crystal & case & method & remark & result \\
\hline
α-cristobalite SiO2(101) with 4.9 single silanols per nm² & reaction O-AlCl2* + H2 → O-AlHCl* + HCl (co-reactant's ligand exchange; following O-H* + AlCl3 → O-AlCl2* + HCl; the grafted Al is bonded to one O and one OH of the surface), 1.63 nm² cell & rev-vdW-DF2//r2SCAN+rVV10 & not checked against measurements & adsorption energy prior to reaction (negative values indicate binding) -0.08 eV; overall reaction energy ΔE (isolated reactants → isolated products) 1.56 eV; reaction energy ΔE from non-interacting reactants to adsorbed products, desorption not included 1.18 eV; energy required to desorb the gaseous product 0.37 eV \\
Ge(100)-2×1 with the dangling bond of every dimer atom saturated by one H & etch step (*Ge)2(*GeH)GeBr + HF(g) → (*Ge)2GeBrF + *GeH2 (HF breaking the Ge-Ge dimer bond), cell area 1.28 nm² & HSE06-D3(BJ)//r2SCAN+rVV10 & not checked against measurements & pre-reaction adsorption energy (negative = favorable) -0.31 eV; reaction energy ΔE$_r$ (product relative to isolated reactants) -0.24 eV \\
Si(100)-2×1 with the dangling bond of every dimer atom saturated by one F & etch step (*Si)2(*SiF)SiF + H2O(g) → (*Si)2SiF(OH) + *SiHF (H2O breaking the Si-Si dimer bond), cell area 1.18 nm² & RPBE//r2SCAN+rVV10 & not checked against measurements & pre-reaction adsorption energy (negative = favorable) -0.07 eV \\
amorphous Al$_2$O$_3$ with 7.2 F/nm² & ligand transfer F* + AlCl3 → Cl* + AlFCl2, which hands Cl to a top Al atom (originally bonded to 2 O and 2 F), 1.11 nm² supercell & HSE06-D3(BJ)//r2SCAN+rVV10 & not checked against measurements; one patch of a glass that a learned potential made; the surface is metastable, as it has a lower form & pre-reaction adsorption energy, negative for a bound state -2.06 eV; overall reaction energy, separated reactants to separated products -0.03 eV; final-state energy before desorption, relative to the separated reactants -1.81 eV; energy change on desorption of the gaseous product 1.77 eV \\